DFT results

When Na2Ni2NpS4 in C2/m is calculated with r²SCAN, the mean atomic volume is 20 Å³ per atom.